Computed values

HSE06 hybrid DFT gives GeSiSe$_{3}$ (space group C2/m) a computed direct gap E$_{g}$^dir of 1.57 eV and a computed E$_{gap}$ with SO coupling of 1.53 eV.

r2SCAN meta-GGA predicts that K$_{2}$PrZr(PO$_{4}$)$_{3}$ (space group P2$_{1}$3) has a closest P–O contact distance of 1.52 Å, a closest Zr–O contact distance of 2.07 Å, a closest Pr–O contact distance of 2.37 Å and a closest K–O contact distance of 2.80 Å.